## surface reaction CCHCHCHC(ads) → CHCHCHC(ads) + C(ads) on Si-terminated C49-TiSi2(021) (indexed with a < c < b)
harmonic transition-state theory on RPBE//rev-vdW-DF2 results
log10(k1/s⁻¹), forward step, T = 200 °C: 2.2
log10(k1/s⁻¹), forward step, T = 300 °C: 4.1
log10(k1/s⁻¹), forward step, T = 400 °C: 5.4
log10 of the site-normalized backward rate constant in s⁻¹ at unit coverages, 300 °C: 5.0

## Ti on Zr's site in a stack of monoclinic ZrO2(010) between TiN(001) electrodes with 5.5 more O per nm², 3.1 Å from the electrode's outer plane at interface 1, in the monoclinic ZrO2, at a site bonded to 7 O, 9.2×10¹³ per cm²
HSE06 results
remark: one site in one model; another form of the defect shifts it differently; only its sign was checked against measurements
change in the barrier to electrons at the gate electrode (positive when the effective work function goes up): -0.07 eV

## 3C-SiC (F-43m), Fe on Si's site, charge +1, 1 unpaired electron, no free-carrier scattering, 1e20 defects/cm³
HSE06 (partly with r2SCAN force constants) + T-matrix and Boltzmann transport results
remark: the same calculation in r2SCAN missed its lab check on dopants that give free carriers; the defect's scattering is probably a little low; leaves out scattering by the defect's spin or reorientation; may not be converged in the phonon mesh; from a small supercell, whose images affect the defect strongly
decrease in the lattice contribution to the thermal conductivity at 300 K: 50 %
additional thermal resistivity at 300 K: 1.8 m K/kW

## electron-induced loss of a singly charged chlorine cation from gas-phase Si(SiH3)Cl2 leaving neutral Si(SiH3)Cl and 2 free electrons
PBE0-D3(BJ)//ωB97X-D3(BJ) results
remark: not checked against measurements
thermochemical reaction threshold ΔE(0 K): 16.70 eV